DFT results

With DFT-PBEsol, we obtain for PuIn3 [P4/mmm] (under biaxial strain of +0.8% in the (001) plane) (remark: not the ground state) an a-axis lattice constant of 4.610 Å, a unit-cell edge length c of 4.555 Å, a crystal density of 10.09 g/cm^3, a ⟨d_NN⟩ of 3.240 Å, a shortest In nearest-neighbour distance of 3.240 Å and a first-shell In bond distance (max.) of 3.260 Å. In the lab, unstrained PuIn3 (partially ordered AuCu3 type, Pm-3m) shows a density of 9.9 g/cm³ (X-ray). Calculations on Co2NiCu3Sn2 [Pm] (uniaxially strained by +0.5% along [001]) with DFT-r2SCAN yield a calculated VBM–CBM gap of 0.00 eV. Calculations on TiVPb2S8 [P-3m1] (on the lattice of TiVSn2S8) with DFT (LDA) yield a magnetic moment of 0.08 Bohr magnetons per atom. Calculations on NbMo2Ge2Si4 [Fmm2] with DFT-r2SCAN yield a formation energy from the elements of -0.32 eV atom⁻¹. With MS0, we obtain for MgPtGa [I4mm] a mean density of states in a window of roughly ±0.2 eV centred on E_F of 0.260 states/eV per atom and an average electron speed at the Fermi level of 8.611 10⁵ m/s. With TM, we obtain for LaAu4Al3 [P4/mmm] a mean atomic volume of 19.6 Å^3/atom. With DFT-PBEsol, we obtain for Sb2O3 [P63mc] a crystal density of 7.166 g/cm^3, a ⟨d_NN⟩ of 2.086 Å, an a-axis lattice constant of 7.407 Å, a unit-cell edge length c of 5.688 Å and a mean first-shell distance ⟨R⟩ for the Sb site of 2.361 Å. In experiments on Sb2O3 (phase not stated), the density is 5.82 g/cm³. With DFT-r2SCAN, we obtain for Pb4Sn3Te7 [R3m] (remark: doubtful) a direction-averaged hole mass m_h (harmonic mean) of 0.092 m0. With PET-MAD-S 1.6 (machine-learned potential), we obtain for Nb9AsO25 [P4/n] (uniaxially strained by +1.5% along [110]) an E_strain of 1.788 meV atom⁻¹ and a uniaxial stress σ (positive in tension) of 2.842 GPa. With DFT-PBEsol, we obtain for Sn9Ge3Si8 [C2] (+1% uniaxial strain along [001]) an E_strain of 0.514 meV atom⁻¹ and a uniaxial stress σ (positive in tension) of 0.690 GPa. Calculations on In4NP2Sb [Pm] with optPBE-vdW yield a mean density of states in a window of roughly ±0.2 eV centred on E_F of 0.187 states/eV per atom. With PET-OMat-S (machine-learned potential), we obtain for ZnMoO3 [R3c] a mean atomic volume of 11.5 Å^3/atom. Calculations on AgNi2VS4 [P-42m] (+2% biaxial strain in (001), no Poisson relaxation) with DFT-PBEsol (remark: doubtful: the average over energy may be far from the value at the Fermi level itself, and can even change the other way) yield a mean density of states in a window of roughly ±0.2 eV centred on E_F of 0.794 states/eV per atom. With SCAN+rVV10, we obtain for HfSn2PtS8 [P2/m] (remark: doubtful) an average electron effective mass of 0.86 m0. Calculations on InPd2SnBi [C2/m] with DFT-PBEsol yield a Debye temperature derived from elastic moduli of 191.5 K. Calculations on NaInHfF6 [P312] with DFT-PBEsol yield a lowest optical phonon frequency at Γ (imaginary shown as negative) of 52.28 cm⁻¹, an average high-frequency dielectric constant of 2.413, a n_∞ (orientational average) of 1.553 and a double refraction (n_e − n_o) of 0.017. With DFT-PBEsol, we obtain for La4BiS7 [P-4m2] a mean density of states in a window of roughly ±0.4 eV centred on E_F of 0.226 states/eV per atom. Calculations on ThCu2P2 [P-3m1] with MACE-MPA-0 (machine-learned potential) yield a G_Hill of 42.94 GPa, an E_VRH of 112.6 GPa, an elastic constant C11 of 168.2 GPa, an elastic constant C12 of 50.34 GPa, an elastic constant C13 of 66.98 GPa and an elastic constant C33 of 192.6 GPa. Calculations on Y2SnC [P63/mmc] (-3.6% uniaxial strain along [11-20]) with DFT-PBEsol yield a mean density of states in a window of roughly ±0.2 eV centred on E_F of 0.405 states/eV per atom, an E_strain of 13.17 meV atom⁻¹ and a uniaxial stress σ (positive in tension) of -5.273 GPa. With DFT-HSE06, we obtain for Ni5CuSb2 [R3m] (ordered, space group R3m, 75% unlike pairs) (remark: doubtful: it includes the strain energy of another functional's geometry) an energy per atom referenced to the R-3m-ordered phase with 100% unlike pairs of 87.19 meV atom⁻¹. With r²SCAN+D4+SOC, we obtain for C13H10N4Te5 [C2] (under biaxial strain of -0.75% in the (010) plane) (remark: doubtful) an average electron effective mass of 2.53 m0. With AM05, we obtain for RbBe4As3 [P4/mmm] a formation energy from the elements of -0.21 eV atom⁻¹. With DFT-r2SCAN, we obtain for ScMn2In4 [I4/mmm] a shear sound speed (polycrystalline) of 2.016 km s⁻¹ and a Debye temperature derived from elastic moduli of 244.1 K. Calculations on Sc3Se2S2 [C2/m] with MACE-MPA-0 (machine-learned potential) yield a mean atomic volume of 22.4 Å^3/atom.